DFT results

α-cristobalite SiO2(101) with single silanols (one OH per surface Si) at 4.9 per nm², reaction O-SiHCl2* + OH → O-SiHCl(OH)* + Cl (ligand's substitution by a radical; following O-H* + SiHCl3 → O-SiHCl2* + HCl; the grafted Si is bonded to one O of the surface), A = 1.63 nm² per surface cell by r2SCAN+rVV10 (remark: not checked against measurements; an electron probably moves on adsorption; the surface has already gained unpaired spins) => adsorption energy before reaction, E(adsorbed) − E(separated) -1.27 eV
otherwise H-terminated Si(110), reaction Si3H8(g) → Si2H5* + SiH3* (dissociative adsorption) at two top atoms that face each other across a trough (bare Si and bare Si), A = 1.25 nm² per surface cell by RPBE//r2SCAN+rVV10 (remark: not checked against measurements) => adsorption energy before reaction, E(adsorbed) − E(separated) 0.38 eV, energy of reaction, from isolated reactants to product -1.48 eV
H-covered Ge(110) with one adatom bound to each topmost Ge, etch step (*Ge)(*GeH)2Ge(NH2) + HF(g) → (*Ge)(*GeH)GeF(NH2) + *GeH2 (HF breaking the Ge-Ge chain bond), simulation cell of 1.36 nm² by HSE06-D3(BJ)//r2SCAN+rVV10 (remark: not checked against measurements) => E_ads = E(surface + reactant) − E(surface) − E(reactant) -0.60 eV, ΔE_rxn from isolated reactants to product 0.89 eV, energy change on forming the product from the separated reactants at the most favourable site identified 0.73 eV
hydroxylated α-Al2O3(0001) with 15.3 bridging OH/nm², reaction O-H* + NiCp2 → O-Ni(C5H5)* + CpH (first ligand exchange), A = 1.37 nm² per surface cell by r2SCAN+rVV10 (remark: not checked against measurements) => adsorption energy before reaction, E(adsorbed) − E(separated) -0.75 eV, ΔE_rxn from the separated reactants to the separated products 1.20 eV, reaction energy at the most stable site found, from separated reactants to separated products 0.23 eV, ΔE_rxn from the separated reactants to the adsorbed products, prior to desorption 0.51 eV, product desorption energy 0.69 eV
amorphous Si3N4 surface with 4.3 F/nm² and 4.3 NH/nm², etch step (*N)3SiF + H(g) → (*N)2SiF• + *NH (H• breaking the Si-N back bond, from the N side), initial-state d(Si–F) = 1.58 Å, d(Si–N) = 1.73, 1.77, 1.80 Å, broken bond 1.73 Å, 1.16 nm² surface cell by RPBE//r2SCAN+rVV10 (remark: not checked against measurements; one patch of a glass that a learned potential made; one site of one small amorphous model; the surface is metastable, as it has a lower form) => E_ads = E(surface + reactant) − E(surface) − E(reactant) -0.01 eV, energy change on forming the product from the separated reactants at the most favourable site identified -0.99 eV
bare Rh(111), reaction Pt(MeCp)Me3 → Pt(MeCp)Me2* + Me* (dissociative adsorption), 0.99 nm² cell by r2SCAN+rVV10 (remark: not checked against measurements; r2SCAN+rVV10's magnetism here may be an artefact) => adsorption energy before reaction, E(adsorbed) − E(separated) -1.23 eV, energy of reaction, from isolated reactants to product -0.86 eV
GaF3(01-12) at its fivefold site, ligand transfer F* + SOCl2 → Cl* + SOFCl, which hands Cl to a top Ga atom (originally bonded to 5 F), surface area of 2.01 nm² per cell by HSE06-D3(BJ)//r2SCAN+rVV10 (remark: not checked against measurements) => E_ads of the reactant prior to reaction (more negative = stronger binding) -1.31 eV, ΔE_rxn (separated reactants → adsorbed products, before desorption) -0.56 eV
otherwise H-covered GaN(0001), reaction N2H4(g) + CH3* → N2H3* + CH4(g) (exchange with a surface group; the molecule's H atom bonds to the surface group's C atom, and the rest of the molecule stays on the surface) at a surface Ga atom, H on three top atoms in four, a neighbouring Ga bears H, 1.05 nm² cell by ωB97M-V//r2SCAN+rVV10 (remark: not checked against measurements) => adsorption energy before reaction, E(adsorbed) − E(separated) -2.32 eV, ΔE_rxn from the separated reactants to the separated products -1.49 eV, ΔE_rxn from the separated reactants to the adsorbed products, prior to desorption -1.89 eV, product desorption energy 0.40 eV
non-crystalline HfF4, ligand transfer F* + Si(CH3)3(NMe2) → NMe2* + SiF(CH3)3, which hands NMe2 to a top Hf atom (originally bonded to 6 F), surface area of 1.39 nm² per cell by HSE06-D3(BJ)//r2SCAN+rVV10 (remark: not checked against measurements; one site of one small amorphous model) => E_ads of the reactant prior to reaction (more negative = stronger binding) -1.56 eV, ΔE_rxn (separated reactants → separated products) -0.25 eV, ΔE_rxn (separated reactants → adsorbed products, before desorption) -0.97 eV, E_des of the gaseous product 0.72 eV
diamond(100)-(2×1), with one H on each dimer atom, etch step (*C)2(*CH)CH + HF(g) → (*C)2(*CH)CF + H2(g) (HF replacing H), 1.01 nm² cell by HSE06-D3(BJ)//r2SCAN+rVV10 (remark: not checked against measurements) => E_ads = E(surface + reactant) − E(surface) − E(reactant) -0.14 eV, ΔE (separated reactants → separated products) 0.81 eV, ΔE (separated reactants → adsorbed products) 0.75 eV, desorption energy of the gas-phase product 0.06 eV
clean InAs(110), reaction H2S → SH* + H* (dissociative adsorption), A = 1.57 nm² per surface cell by HSE06-D3(BJ)//r2SCAN+rVV10 (remark: not checked against measurements) => adsorption energy before reaction, E(adsorbed) − E(separated) -0.88 eV, energy of reaction, from isolated reactants to product 0.10 eV, best-site reaction energy, separated reactants to product (best of the sites found) -0.92 eV
H-covered AlN(0001), reaction B(C2H5)3(g) + H* → B(C2H5)2* + C2H6(g) (exchange with a surface group; the molecule's C atom bonds to the surface group's H atom, and the rest of the molecule stays on the surface) at a surface Al atom, H on three top atoms in four, 1.00 nm² cell by rev-vdW-DF2//r2SCAN+rVV10 (remark: not checked against measurements) => E(pre-reaction complex) − E(surface) − E(gas-phase reactant) -0.95 eV, ΔE_rxn (separated reactants → separated products) -0.46 eV, energy of the adsorbed products relative to the separated reactants, prior to desorption -0.63 eV, gaseous product desorption energy 0.17 eV
adsorbate-free m-WO3(001), etch step SF4(g) → F (on 1 W) + SF3 (on 1 O) (SF4 breaking its S-F bond), surface area of 1.08 nm² per cell by HSE06-D3(BJ)//r2SCAN+rVV10 (remark: not checked against measurements) => E_ads of the reactant prior to reaction (more negative = stronger binding) -0.68 eV, reaction energy referenced to the separated reactants 0.04 eV
clean InN(11-20), reaction Al(CH3)3(g) → Al(CH3)2* + CH3* (dissociative adsorption; Al(CH3)2 goes to the N atom and CH3 to the In atom) at two bonded surface atoms (bare In and bare N), 1.40 nm² cell by RPBE//r2SCAN+rVV10 (remark: not checked against measurements) => adsorption energy before reaction, E(adsorbed) − E(separated) -1.19 eV, energy of reaction, from isolated reactants to product -1.17 eV
clean AlSb(110), reaction CCl4(g) → CCl3* + Cl* (dissociative adsorption; CCl3 goes to the Sb atom and Cl to the Al atom) at two bonded surface atoms (bare Al and bare Sb), 1.61 nm² cell by RPBE//r2SCAN+rVV10 (remark: not checked against measurements) => adsorption energy before reaction, E(adsorbed) − E(separated) 0.29 eV, energy of reaction, from isolated reactants to product -1.47 eV
bare monoclinic HfO2(-111), reaction SiCl4 → SiCl3* + Cl* (dissociative adsorption), 1.31 nm² cell by ωB97M-V//r2SCAN+rVV10 (remark: not checked against measurements) => adsorption energy before reaction, E(adsorbed) − E(separated) -1.92 eV, energy of reaction, from isolated reactants to product -2.78 eV, best-site reaction energy, separated reactants to product (best of the sites found) -3.05 eV
α-AlF3(11-20), ligand transfer F* + SiCl2(CH3)2 → Cl* + SiFCl(CH3)2, which hands Cl to a top Al atom (originally bonded to 5 F), surface area of 1.39 nm² per cell by RPBE//r2SCAN+rVV10 (remark: not checked against measurements) => E_ads of the reactant prior to reaction (more negative = stronger binding) 0.06 eV, ΔE_rxn (separated reactants → separated products) -0.03 eV, ΔE_rxn (separated reactants → adsorbed products, before desorption) 0.19 eV, E_des of the gaseous product -0.22 eV
bare ZnS(110) (zinc-blende phase), etch step COF2(g) → COF (on 1 S) + F (on 1 Zn) (COF2 breaking its C-F bond), surface area of 1.22 nm² per cell by rev-vdW-DF2//r2SCAN+rVV10 (remark: not checked against measurements) => E_ads of the reactant prior to reaction (more negative = stronger binding) -0.41 eV, reaction energy referenced to the separated reactants 0.01 eV
LiF(100), ligand transfer F* + SnCl4 → Cl* + SnFCl3, which hands Cl to a top Li atom (originally bonded to 5 F), surface area of 1.18 nm² per cell by RPBE//r2SCAN+rVV10 (remark: not checked against measurements) => E_ads of the reactant prior to reaction (more negative = stronger binding) 0.41 eV, ΔE_rxn (separated reactants → separated products) 0.75 eV
Pd(111) clean surface, reaction N2H4 → NH2* + NH2* (dissociative adsorption), A = 1.05 nm² per surface cell by rev-vdW-DF2//r2SCAN+rVV10 (remark: not checked against measurements; its electronic state is in doubt) => adsorption energy before reaction, E(adsorbed) − E(separated) -1.24 eV, energy of reaction, from isolated reactants to product -1.97 eV
LaF3(0001), ligand transfer F* + Zn(CH3)2 → CH3* + ZnF(CH3), which hands CH3 to a top La atom (originally bonded to 9 F), surface area of 1.33 nm² per cell by r2SCAN+rVV10 (remark: not checked against measurements) => E_ads of the reactant prior to reaction (more negative = stronger binding) -0.77 eV, ΔE_rxn (separated reactants → adsorbed products, before desorption) 0.88 eV
Si0.5Ge0.5(100) (2×1) reconstruction with one Cl on each atom of the dimers, etch step H(g) → H (on its neighbour Si), with the surface's Si-Si parted (the first reaction of H• near the Si-Si back bond of (*Ge)(*GeCl)(*Si)SiCl), surface area of 1.22 nm² per cell by rev-vdW-DF2//r2SCAN+rVV10 (remark: not checked against measurements; one random arrangement of the alloy) => E_ads of the reactant prior to reaction (more negative = stronger binding) -0.07 eV, reaction energy referenced to the separated reactants -1.12 eV
GaAs(110) surface without adsorbates, reaction SbH3(g) → SbH2* + H* (dissociative adsorption; SbH2 goes to the Ga atom and H to the As atom) at two bonded surface atoms (bare Ga and bare As), A = 1.35 nm² per surface cell by r2SCAN+rVV10 (remark: not checked against measurements) => adsorption energy before reaction, E(adsorbed) − E(separated) -0.67 eV, energy of reaction, from isolated reactants to product -0.40 eV, best-site reaction energy, separated reactants to product (best of the sites found) -1.04 eV